Computed values

* TaCo4Ag in F-43m, neutral O interstitial, 24-atom cell, from the pure elements: DFT (r2SCAN) formation energy E_f -0.80 eV
* monoclinic Al₂Ga₆N₅P₃ in No. 6, neutral vacant Ga site (site 6 of 6), 32-atom cell, μi = μi(pure element): DFT-PBEsol (remark: doubtful) formation energy E_f 2.89 eV
* rhombohedral ordered Sr₀.₅Ca₀.₅S₀.₅Se₀.₅ in No. 160, neutral S-on-Se antisite defect, 28-atom cell, μi = μi(pure element): DFT (r2SCAN) formation energy E_f -0.24 eV
* tetragonal Al₂Ga₃N₆Sc in No. 115, neutral Ga-on-Al antisite defect, 48-atom cell, μi = μi(pure element): DFT-PBEsol formation energy E_f 1.73 eV
* orthorhombic ordered InP₀.₅As₀.₅ in No. 25, neutral vacant In site (site 3 of 5), 32-atom cell, μi = μi(pure element): MACE-MPA-0 (machine-learned potential) formation energy E_f 2.50 eV
* orthorhombic Mg₁₄NiSn in No. 38, neutral vacant Mg site (site 4 of 7), 32-atom cell, μi = μi(pure element): DFT-PBEsol formation energy E_f 0.75 eV
* cubic CaGa₂O₄ in No. 227, neutral H interstitial defect, 28-atom cell, μi = μi(pure element): DFT (r2SCAN) (remark: doubtful: the cells may differ in a second way, such as a distortion that only some of them made, so their differences needn't come from the stated change) formation energy E_f 1.95 eV
* monoclinic ordered In₀.₂₅Ga₀.₇₅As₀.₂₅Sb₀.₇₅ in No. 8, neutral vacant Ga site (next to 3 As, 1 Ga, 1 In and 1 Sb), 32-atom cell, μi = μi(pure element): DFT-PBEsol formation energy E_f 0.53 eV